Crystal	Space group	Case	Theory	Result	observed
TiAl3-type NbGa3	-	-	DFT-PBE	wavenumber of the lowest-lying optical phonon at the Brillouin zone centre (negative if imaginary) 115.9 1/cm	-
WSSe	-	freestanding sheet, +3% biaxial strain in its plane	GFN1-xTB (tight binding)	wavenumber of the lowest-lying optical phonon at the Brillouin zone centre (negative if imaginary) 204.8 1/cm	-
GeSi3	R3m	-	DFT-PBE	wavenumber of the lowest-lying optical phonon at the Brillouin zone centre (negative if imaginary) 94.96 1/cm	-
2H-WSe2	-	+1.6% biaxial strain in the (0001) plane, other dimensions held	PBE+D3(BJ)	wavenumber of the lowest-lying optical phonon at the Brillouin zone centre (negative if imaginary) 23.81 1/cm; relative permittivity εr (electronic contribution, averaged over directions) 13.07; n_avg (long-wavelength limit, mean over directions) 3.616	unstrained WSe2 (P63/mmc): refractive index = 4.5 (at 589 nm, only one index listed)
Pb2SnSe3	P-3m1	at 1 GPa	MACE-MPA-0 (machine-learned potential)	wavenumber of the lowest-lying optical phonon at the Brillouin zone centre (negative if imaginary) 44.14 1/cm	-
Au	R-3m	-	EAM (force field)	wavenumber of the lowest-lying optical phonon at the Brillouin zone centre (negative if imaginary) 40.98 1/cm	-
V3Sb7	Im-3m	-	SevenNet-0 (machine-learned potential)	wavenumber of the lowest-lying optical phonon at the Brillouin zone centre (negative if imaginary) 36.80 1/cm	-
SbGa2AlN4	P-42m	-	SevenNet-l3i5 (machine-learned potential)	wavenumber of the lowest-lying optical phonon at the Brillouin zone centre (negative if imaginary) 126.0 1/cm	-
In2AlN2Sb	Imm2	-	PET-MAD-S 1.6 (machine-learned potential)	wavenumber of the lowest-lying optical phonon at the Brillouin zone centre (negative if imaginary) 56.39 1/cm	-
HfCrFe2	P4/mmm	-2.4% uniaxial strain along [001]	DFT-PBEsol	wavenumber of the lowest-lying optical phonon at the Brillouin zone centre (negative if imaginary) 108.3 1/cm	-
WMoN2	Pmm2	-	DFT-PBE	wavenumber of the lowest-lying optical phonon at the Brillouin zone centre (negative if imaginary) 97.48 1/cm	-
antifluorite Na2S	Fm-3m	+1.6% biaxial strain in the (001) plane, other dimensions held	DFT (LDA)	wavenumber of the lowest-lying optical phonon at the Brillouin zone centre (negative if imaginary) 187.0 1/cm	-
Pb2Zn2SSe3	Pm	-	PET-OMat-S (machine-learned potential)	wavenumber of the lowest-lying optical phonon at the Brillouin zone centre (negative if imaginary) 25.63 1/cm	-
InAlSb2	P-4m2	at 2 GPa	DFT-PBEsol	wavenumber of the lowest-lying optical phonon at the Brillouin zone centre (negative if imaginary) 39.89 1/cm	-
β-TeO3	-	at 10 GPa	PBE+D3(BJ)	wavenumber of the lowest-lying optical phonon at the Brillouin zone centre (negative if imaginary) 166.9 1/cm	-
SnSi5	P3m1	+1.2% shear strain between [0001] and [11-20]	GFN1-xTB (tight binding)	wavenumber of the lowest-lying optical phonon at the Brillouin zone centre (negative if imaginary) 51.15 1/cm	-
Cu2InGaO4	P-3m1	+1.2% biaxial strain in the (0001) plane	DFT-PBE	wavenumber of the lowest-lying optical phonon at the Brillouin zone centre (negative if imaginary) 45.94 1/cm	-
TiRuIrAl	P4mm	+3% uniaxial strain along [001], other dimensions held	DFT-PBEsol	wavenumber of the lowest-lying optical phonon at the Brillouin zone centre (negative if imaginary) 134.6 1/cm	-
Sr2HfTiN4	C2/m	-	SevenNet-l3i5 (machine-learned potential)	wavenumber of the lowest-lying optical phonon at the Brillouin zone centre (negative if imaginary) -187.9 1/cm	-
WMoS4	P-6m2	at 1.5 GPa	SevenNet-0+D3(BJ) (machine-learned potential)	wavenumber of the lowest-lying optical phonon at the Brillouin zone centre (negative if imaginary) 32.12 1/cm	-
α-LiAlO2	-	+0.5% biaxial strain in the (0001) plane	rigid-ion Morse (force field)	wavenumber of the lowest-lying optical phonon at the Brillouin zone centre (negative if imaginary) 293.6 1/cm	-
GaAlSb2	R3m	+2.4% biaxial strain in the (0001) plane	PET-OMAD-S (machine-learned potential)	wavenumber of the lowest-lying optical phonon at the Brillouin zone centre (negative if imaginary) 51.26 1/cm	-
TlAlPAs	Pmm2	on the lattice of InAlPAs	DFT-PBEsol	wavenumber of the lowest-lying optical phonon at the Brillouin zone centre (negative if imaginary) 54.20 1/cm	-
ZnTiCl6	R-3	-	PET-MAD-S 1.6 (machine-learned potential)	wavenumber of the lowest-lying optical phonon at the Brillouin zone centre (negative if imaginary) 28.15 1/cm	-